Calculated properties

Compound  System  Theory  Number of gauche bonds in the tails [per cell]  Mean number of bonds to the surface [per molecule]  Mean bond length from the molecule's O to the surface's Ag [Å]
unmodified silver (111)  ordered monolayer of the carboxylic acid C12H24O2 (R-COOH → RCOO* + ½ H2, R = undecyl), coverage 3.97 molecules nm⁻², 2 per surface cell  rev-vdW-DF2  0  2.5  2.32